Within r2SCAN meta-GGA, Pd2 Pt1 Zr1 [Cmcm, orthorhombic] is found to have an elastic constant (C44) of 60.9 GPa, an elastic constant (C55) of 52.9 GPa and an elastic constant (C66) of 92.1 GPa.